Calculated properties

r2SCAN+rVV10 on rev-vdW-DF2 geometries run on pristine Cu(100), ordered monolayer of the thiol C11H24S (R-SH → RS* + ½ H2, R = undecyl), 5.26 molecules/nm², 2 per cell (remark: not checked against measurements; without the metal adatoms that real thiolates bind) finished: reaction energy per molecule (from the uncoated surface and the gas, negative if favourable) = -2.55 eV
r2SCAN+rVV10 on rev-vdW-DF2 geometries run on (-111) face of bare monoclinic HfO2, ordered monolayer of the phosphonic acid C11H25O3P (R-PO(OH)2 → RPO3H* + H*, R = undecyl, H* on a surface anion), 2.29 molecules/nm², 1 per cell (remark: not checked against measurements; protons moved, so the layer isn't quite the equation's product) finished: reaction energy per molecule (from the uncoated surface and the gas, negative if favourable) = -4.77 eV
optB88-vdW on rev-vdW-DF2 geometries run on pristine α-Al2O3(0001), ordered monolayer of the amine C10H6F17N (R-NH2 → RNH2*, R = 1H,1H,2H,2H-perfluorodecyl), 3.41 molecules/nm², 2 per cell (remark: not checked against measurements) finished: reaction energy per molecule (from the uncoated surface and the gas, negative if favourable) = -2.88 eV